{"compound": "TaPtSe3Te", "space_group": "Cm, No. 8", "system": "nanosheet, 3 monolayers", "method": "rev-vdW-DF2", "remark": "doubtful", "work function [eV]": 4.36}
{"compound": "Ni2SnAs", "space_group": "Pmmn", "system": "(001) surface, 6.5 Å film", "method": "r²SCAN+rVV10", "work function [eV]": 3.97}
{"compound": "Ag2Al", "space_group": "P21/m, No. 11", "system": "(010) surface plane, 8.9 Å thick", "method": "r²SCAN", "work function [eV]": 4.20}
{"compound": "Ca2N", "system": "film with its surfaces parallel to the (11-20) planes, thickness ≈ 7 Å, Sr substituted for the outermost Ca", "method": "DFT-LDA", "work function [eV]": 2.31}
{"compound": "SrCo2Ga2", "space_group": "I4/mmm, No. 139", "system": "(100) surface plane, 8.3 Å thick", "method": "r²SCAN", "work function [eV]": 3.66}
{"compound": "TiHf2NbC4", "space_group": "R3m, No. 160", "system": "(11-20) surface plane, 8.0 Å thick", "method": "HSE", "work function [eV]": 3.65}
{"compound": "NiAgCu2Al6", "space_group": "P3m1, No. 156", "system": "(11-20) surface plane, 6.2 Å thick", "method": "HSE", "work function [eV]": 4.58}
{"compound": "Nb8Ir", "space_group": "I4/mmm", "system": "(110) surface, 6.8 Å film", "method": "HSE12s", "work function [eV]": 4.63}
{"compound": "Rh3Pt", "space_group": "P63/mmc, No. 194", "system": "(0001) surface plane, 8.8 Å thick", "method": "DFT-LDA", "work function [eV]": 5.76}
{"compound": "HfRhAs", "space_group": "P-62m", "system": "(10-10) surface, 17.2 Å film", "method": "r²SCAN+D3(BJ)-ATM", "work function [eV]": 3.72}
{"compound": "CaLa2Te3", "system": "film with its surfaces parallel to the (10-10) planes, ~12 Å thick ({211} of the parent cubic lattice), outermost La replaced by Y", "method": "HISS", "remark": "doubtful: this k-mesh is coarse for a metal", "work function [eV]": 3.64}
{"compound": "Nb5WMn4", "space_group": "P4/mmm, No. 123", "system": "(101) surface plane, 12.0 Å thick", "method": "GGA-PBEsol", "work function [eV]": 4.17}
{"compound": "Pt2ZnGe2", "system": "film with its surfaces parallel to the (11-20) planes, ca. 9 Å thick, in the ordered crystal's own setting, outermost Pt sites occupied by Ag", "method": "GGA-PBEsol", "work function [eV]": 4.38}
{"compound": "Zr2Co2Sn", "space_group": "P4/mbm, No. 127", "system": "(100) surface plane, 7.1 Å thick", "method": "GGA-PBEsol", "work function [eV]": 3.62}
{"compound": "Ni2AuZn", "space_group": "I-4m2, No. 119", "system": "(100) surface plane, 7.5 Å thick", "method": "GGA-PBEsol", "work function [eV]": 4.91}
{"compound": "LaYRuPd", "space_group": "F-43m", "system": "(110) surface, 7.4 Å film", "method": "r²SCAN", "work function [eV]": 3.29}